[r²SCAN+rVV10] a free-standing (110) film of 4 cation layers cut from non-polar orthorhombic (Pbcn) Hf0.5Zr0.5O2, indexed on a 5.0 × 5.7 × 5.2 Å cell, Hf and Zr in alternate planes, with 3 H2O taken up on each face per 39 Å² cell (remark: not checked against measurements; it may have no barrier to the lower form; some molecules are loosely bound and turn easily; sensitive to the arrangement of H; only metastable): average bond distance d_avg on the lower-vacuum-level face for H2O coordinated by 1 cation = 2.37 Å, average Bader charge q(H2O) at sites with 1 nearest-neighbour cation on the face of lower vacuum level = -0.01 e